| Crystal | Symmetry | Case | Theory | Remark | Result |
|---|---|---|---|---|---|
| wurtzite GaN | P63mc | Sn on Ga's site next to interstitial H, charge +1, spin 1/2, about Cs symmetry, nucleus: Ga with 4 N at 1.93 to 1.95 Å, 3.27 Å from the atom with the most spin, mean of 2 alike | DFT-HSE06 | this charge is never the stable one; the isotropic part lacks core polarization | smallest-magnitude principal value of the ⁶⁹Ga hyperfine tensor 28.4 MHz; ⁶⁹Ga principal hyperfine coupling constant (second largest in magnitude) 29.2 MHz; gallium-69 hyperfine parameter along the principal axis of strongest coupling 38.1 MHz |
| SiC | F-43m | interstitial H at the Si core of the 90° Shockley partial, Burgers vector 1/6⟨112⟩, line along ⟨110⟩, glide plane (111), core structure: glide set, with the double-period reconstruction, one defect per 12.3 Å of line | DFT-r2SCAN | this method missed its lab check in Si | E_b to the dislocation (q = +1, E_b > 0 attractive) 1.47 eV; E_b to the dislocation (q = -1, E_b > 0 attractive) 0.74 eV |
| a-In-Ga-O (cation ratio In:Ga = 2:1) | - | O atom (bonded to 3 In at 2.08 to 2.18 Å), defect-free, melt-quenched sample 7 | HSE06 on r²SCAN geometries | such values missed their lab check; a learned potential made the glass | ¹⁷O NMR quadrupolar coupling parameter C_Q 2.56 MHz |
| HfZrO₄ | Pc | complex formed by substitutional aluminum on the hafnium site and substitutional carbon on the oxygen site (AlHf–CO), polar orthorhombic phase, Hf and Zr in alternate (001) planes, charge 0, spin 1/2, on the O site with 2 Hf and 1 Zr at a mean 2.11 Å, about C1 symmetry, nucleus: O with 1 C at 1.47 Å, 1 Hf at 2.11 Å and 2 Zr at 2.25 to 2.78 Å, 1.47 Å from the atom with the most spin | DFT-HSE06 | - | ¹⁷O isotropic hyperfine coupling constant -5.64 MHz; axial component of the ¹⁷O hyperfine tensor, (A∥ − A_iso)/2 -10.8 MHz; nuclear quadrupole coupling constant of ¹⁷O -7.25 MHz; η_EFG 0.61; atomic spin population (Voronoi partitioning) 0.064 electrons; local s-channel spin population (PAW-sphere projection) 0.001 electrons |
| the reaction Si2Cl6* → SiCl2SiCl3* + Cl* on Si-terminated IrSi(011) (axes b < a < c) precovered with 19.1 Ir per nm² | - | 1.57 nm² cell | r²SCAN+rVV10//rev-vdW-DF2 | the same calculation in rev-vdW-DF2 missed its lab check on clean surfaces' barriers; the surface itself rearranges; the saddle is mainly another motion than the bond's breaking | transition-state energy relative to the adsorbed reactant 0.10 eV; saddle-point energy with respect to the gaseous reactant -1.03 eV |
| GaP (F-43m) with a substitutional sulfur concentration of 1.5×10²¹ cm⁻³ (6.25% of the phosphorus sublattice) | - | periodic charge-neutral doping, pristine r2SCAN lattice constants, SOC not included | HSE06 on r²SCAN geometries | not checked against measurements; the sampled k-points may miss some valleys | Fermi energy measured from the bottom of the conduction band in the dopant-free host with as many added electrons and a uniform neutralizing background 0.354 eV |
| bare h-La₂O₃(0001) | - | surface O atom (bonded to 4 La; 1.3 Å below the adsorbate-free surface's top heavy atom; one of 2 alike) beside reacted Si2Cl6 (split into Cl4Si2 (on La and O) and 2 × Cl (on La)), 0.83 nm⁻² coverage | r²SCAN+rVV10 | other products may be lower | minimum bond distance r_min(O–La) 2.34 Å; max. O-La bond distance 2.38 Å |
| H-terminated Si(110) (apart from the reaction site) | - | band of the bend of SiH bonded to three Si (4 modes per cell) beside the reacting site before the step AsH3(g) → AsH2* + H* (at two bonded surface atoms (bare Si and bare Si)), simulation cell of 1.3 nm² | r²SCAN+rVV10 | not checked against measurements | infrared band strength per cell for out-of-plane polarisation 2.4 km/mol |
| cubic W | Pm3̄n | interstitial silicon (Siᵢ) diffusion | RPBE on r²SCAN geometries | the same calculation in r2SCAN missed its lab check | energy of the highest transition state relative to the substitutional impurity 4.99 eV |
| bare Pd(111) | - | surface Pd atom (bonded to 9 Pd, and to W of the adsorbate; 0.1 Å below the adsorbate-free surface's top heavy atom; one of 2 alike) beside the adsorbed product of the step WCl5 → WCl4* + Cl*, coverage 0.95 per nm² | r²SCAN ΔSCF on r²SCAN+rVV10 geometries | its lab check passed, but had no case like this; the product may have lower forms | Pd 3d5/2 core-level binding energy relative to E_F (calibrated against one experimental peak) 335.95 eV; Pd 3d5/2 core-level shift with respect to the substrate line 0.87 eV; initial-state Pd 3d5/2 chemical shift referenced to the substrate signal 0.49 eV; ΔBE_final(Pd 3d5/2) vs. substrate peak 0.38 eV |
| WSSe bilayer sliding from AbA BcB to AbA CaC stacking, lower layer Se-W-S and upper layer S-W-Se from the bottom | - | -2% equibiaxial strain, bottom-up stacking notation, uppercase anions | r²SCAN+rVV10 | not checked against measurements | shear domain wall energy (Frenkel-Kontorova model) 1.003 eV/nm; FK-model line energy of a tensile stacking boundary 1.586 eV/nm; Frenkel–Kontorova soliton width for a tensile wall 7.41 nm |
| interstitial O near the interface of SiO2 on 4H-SiC(11-20) | - | 0.6 Å into the amorphous SiO2 from interface 1, bonded to 2 Si at charge +2, bonded to 2 Si at charge -2 | DFT-HSE06 | one site in one model; its rebonding leaves an atom further out short of a bond; the defect moves or rebonds away from this site; not converged with the cell's size; its depth differs with its charge; this method missed its lab check; includes rebonding | offset ΔQ of the potential energy minima in the configuration coordinate diagram, 0/-2 23.0 amu^½ Å |